Computed values

At the DFT-r2SCAN level, the (11-20) face of TiNbNi2Zn2 in P-3m1, trigonal (8.5 Å film) shows a calculated energy gap of 0.0 eV.
At the LDA (VWN) level, a Mn_Ni center (next to 12 Ni) in Ni7Sn in Fm-3m, cubic (1 in 28) (remark: doubtful) shows a net magnetic moment of the simulation cell (spin only) of 7.977 μB.
According to DFT-r2SCAN, F substituting for O (4-fold site) in LiO2 in P21/c (1 in 32) has an a-axis length of 4.718 angstrom, a b-axis length of 4.805 angstrom, a c of 6.445 angstrom, a mean distance between the dopant and the closest atom of 1.805 angstrom and a relative variation of the volume per atom of 8.046 %.
At the optB86b-vdW level, the (11-20) face of SrIrZnSn in R3m, rhombohedral (8.8 Å film) shows a mean density of states in a window of roughly ±0.2 eV centred on EF of 0.441 states/eV per atom.